Calculated properties

Q: What does r²SCAN give for tetragonal Li$_{2}$AlBS$_{4}$ (I$\bar{4}$, No. 82)?
A: The total magnetic moment per atom is 0.00 μB/atom.

Q: What does r²SCAN give for monoclinic BiSb(PO$_{4}$)$_{2}$ (Pm, No. 6)?
A: The total magnetic moment per atom is 0.00 μB/atom.

Task: estimate the r²SCAN+rVV10 result for cubic Li$_{2}$ZnAl (F$\bar{4}$3m, No. 216).
Answer: total magnetic moment per atom 0.00 μB/atom

Q: What does r²SCAN+rVV10 give for K2Se5 (Cmcm)?
A: The total magnetic moment per atom is 0.00 μB/atom.

Q: What does vdW-DF3-opt2 give for monoclinic ThCTe (C2/m, No. 12)?
A: The total magnetic moment per atom is 0.00 μB/atom.

Task: estimate the GGA-PBEsol result for rhombohedral Zr$_{7}$N (R$\bar{3}$, No. 148).
Answer: total magnetic moment per atom 0.00 μB/atom

Task: estimate the r²SCAN result for cubic NaAg$_{3}$S$_{2}$ (Fd$\bar{3}$m, No. 227).
Answer: total magnetic moment per atom 0.00 μB/atom

Task: estimate the r²SCAN result for InS (Pnnm).
Answer: total magnetic moment per atom 0.00 μB/atom